Computed values

amorphous Ga-Zn oxide (Ga:Zn = 5:1), O atom (bonded to 2 Ga and 1 Zn; 2.51 Å from the defect) at interstitial H (charge -1; as H on metal; nearest metals Zn at 1.7 Å, Ga at 1.7 Å, Zn at 2.5 Å, Ga at 2.9 Å and Ga at 3.1 Å) | r²SCAN (remark: such values missed their lab check; a learned potential made the glass; usually not the lowest form at this charge) | quadrupole coupling C_Q of ¹⁷O 4.74 MHz | field-gradient asymmetry η 0.55
β-Ga$_2$O$_3$ (C2/m, #12), Mn$_\text{Ga}$ center, Ga octahedral site, q=+1, 3 unpaired spins, no phonon scattering by free carriers, 1E20 cm-3, average over directions | r²SCAN + T-matrix and Boltzmann transport (remark: this method missed its lab check on dopants that give free carriers; leaves out scattering by the defect's spin or reorientation) | lattice thermal conductivity at 300 K (with only the defect's mass change) 18.6 W/(m K)
pristine wurtzite ZnO(10-10), surface Zn atom (bonded to H and 3 O; 0.3 Å above the adsorbate-free surface's top heavy atom) beside reacted GeH4 (split into GeH3 (on O) and H (on Zn)), θ = 0.75 nm⁻² | HSE06 ΔSCF on r²SCAN+rVV10 geometries (remark: its lab check passed, but had no case like this; its calibration, in a metal, may not carry over; other products may be lower) | core-level Zn 2p3/2 binding energy (from the vacuum level of the adsorbate-free surface, calibrated to one measured line) 1026.52 eV
bare Ru(0001) surface, ordered monolayer of the carboxylic acid C8H8O2 (R-COOH → RCOO* + ½ H2, R = benzyl), grafting density 3.97 molecules/nm², 2 per simulation cell | rev-vdW-DF2 (remark: this kind of calculation missed its lab check; such tilts were far too large) | mean tilt of the tails from the surface normal 56 degrees
Mo(CO)5* dissociation to Mo(CO)4* + CO* on β-Mo2N(001) (Mo/N termination) | r²SCAN+rVV10//rev-vdW-DF2 (remark: the same calculation in rev-vdW-DF2 missed its lab check; only an estimate, as no saddle converged) | activation barrier from the adsorbed reactant 0.02 eV
rutile GeO$_2$ (P42/mnm) doped with Sb on 6.25% of the Ge sites (2.2×10²¹ cm⁻³), neutral dopants arranged periodically, fixed undoped r2SCAN cell, without spin-orbit interaction | LAK on r²SCAN geometries (remark: the same calculation in HSE06 missed its lab check) | theoretical change in the band gap on doping (between the host-like band edges) -0.058 eV
I-covered Rh(111) at a coverage of 1.3 I atoms/nm², starting from the clean surface, 0.75 nm² surface cell | rev-vdW-DF2//r²SCAN+rVV10 (remark: its electronic state is in doubt; r2SCAN+rVV10 missed its lab check on level shifts; r2SCAN+rVV10's magnetism here may be an artefact) | work function 4.96 eV | change in work function from the unmodified surface -0.48 eV
amorphous In-Ga-Zn oxide (In:Ga:Zn = 1:4:1), Ga atom (bonded to 4 O; to 5 O without the defect; 3.75 Å from the defect) at an O vacancy holding one H (charge -1; as H on metal; the missing O was bonded to 2 Ga and 1 Zn; nearest metals Ga at 1.3 Å, Ga at 1.7 Å, Zn at 2.1 Å, Ga at 3.0 Å and Ga at 3.5 Å) | r²SCAN (remark: not checked against measurements; a learned potential made the glass; metals trap two of the electrons, and in HSE06 such forms are almost never as stable as charge +1; without the cell's charged background, about 0.2 eV higher per unit of positive charge; with the core hole its sign may differ) | initial-state Ga 1s binding-energy shift (relative to its element's mean in the defect-free film) -0.03 eV | initial-state Ga 1s binding-energy shift (relative to the same atom without the defect) -0.27 eV
a-InGaZnO (In:Ga:Zn = 10:1:1), Zn atom (bonded to 4 O; 3.56 Å from the defect) at interstitial H (charge -1; as a hydroxyl; nearest metals In at 2.3 Å, Zn at 2.4 Å, In at 2.5 Å, In at 2.7 Å and In at 2.9 Å) | r²SCAN (remark: such values missed their lab check; a learned potential made the glass; it may ionize in a larger cell; metals trap two of the electrons, and in HSE06 such forms are almost never as stable as charge +1; includes a lasting rearrangement of the glass) | quadrupole coupling C_Q of ⁶⁷Zn 18.0 MHz | field-gradient asymmetry η 0.78
Ta(CH$_3$)$_3$Cl$_2$/TaSi$_2$(10-12) (Si-terminated, Si precoverage 11.8 nm⁻²), surface cell area 1.53 nm² | RPBE//rev-vdW-DF2 (remark: the same calculation in rev-vdW-DF2 missed its lab check on clean surfaces) | adsorption energy (negative if bound) 0.52 eV | change in adsorption energy from the clean surface (positive if weaker) -0.35 eV
reaction Co(iPr-amd)2* → Co(CH3CH(CH2)NC(CH3)NCH(CH3)CH3)(iPr-amd)* + H* on Co/Si-terminated CoSi(100) precovered with 2.6 CH3 per nm², 1.56 nm² cell, iPr-amd: N,N'-diisopropylacetamidinate | r²SCAN+rVV10//rev-vdW-DF2 (remark: the same calculation in rev-vdW-DF2 missed its lab check on clean surfaces' barriers; the energy of spin polarization is rev-vdW-DF2's; the clean surface was searched harder than the layer; the slab's lower magnetic state isn't used; may be bound too weakly, as this method favours another spin) | energy of the transition state less that on the clean surface, both relative to the gas 1.69 eV
Mo(C$_6$H$_6$)$_2$ on Si-terminated tetragonal MoSi$_2$(112) with 19.4 preadsorbed Mo atoms per nm², surface cell area 1.65 nm² | rev-vdW-DF2 (remark: this method missed its lab check on clean surfaces; the surface itself rearranges; an adsorbed state may be short-lived; it binds differently on the clean surface) | change in adsorption energy from the clean surface (positive if weaker) -5.51 eV
W(110)-electrode/monoclinic HfO$_2$(010)/W(110)-electrode structure, O atom (bonded to 4 Hf at 2.12 to 2.29 Å; 4.0 Å from the defect's centre; 4.1 Å into the monoclinic HfO2(010) from the electrode's outer plane) at N on O's site (1.5 Å outside the electrode's outer plane) in a stack | r²SCAN ΔSCF (remark: atoms' shifts narrowly missed their lab check; one small model of the interface; atoms move off their sites; the shift's zero is unsure by a few tenths of an eV) | core-level O 1s binding-energy shift (relative to the mean line 3 to 5.5 Å from the metal in the monoclinic HfO2(010) without the defect) 0.49 eV
F/AlN(0001) at θ = 0.75 F per surface Al, In atom (in C2H6In; bonded to 2 C, and to 2 F of the surface) of reacted InMe3 (split into C2H6In (on Al and F) and CH3 (on Al)), θ = 1.00 nm⁻² | HSE06 ΔSCF on r²SCAN+rVV10 geometries (remark: its lab check passed, but had no case like this; the slab has an unscreened polarization field; the slab's own field lowers the top's lines by roughly 0.55 eV against the substrate's; its calibration, in a metal, may not carry over; other products may be lower) | core-level In 3d5/2 binding energy (from the vacuum level of the adsorbate-free surface, calibrated to one measured line) 451.89 eV
amorphous Ga-Zn oxide (Ga:Zn = 1:5), Zn atom (bonded to 3 O; to 4 O without the defect; 2.98 Å from the defect) at interstitial H (charge -1; as a hydroxyl; nearest metals Zn at 2.4 Å, Zn at 2.4 Å, Zn at 2.5 Å, Ga at 2.6 Å and Zn at 2.8 Å) | r²SCAN (remark: such values missed their lab check; a learned potential made the glass; metals trap two of the electrons, and in HSE06 such forms are almost never as stable as charge +1) | quadrupole coupling C_Q of ⁶⁷Zn -20.3 MHz | field-gradient asymmetry η 0.79
interstitial hydrogen near the interface between amorphous Al$_2$O$_3$ and the underlying amorphous Si$_3$N$_4$, host a-Al$_2$O$_3$, depth from interface 2: 0.5 Å, bonded neighbors: 1 O at q = +1, 2 Al at q = -1, Fermi level: VBM of a-Si$_3$N$_4$, reservoir: H$_2$ molecules | r²SCAN (remark: one site in one model; its depth differs with its charge; not checked against measurements) | formation energy (charge +1) -0.16 eV | formation energy (charge -1) 2.08 eV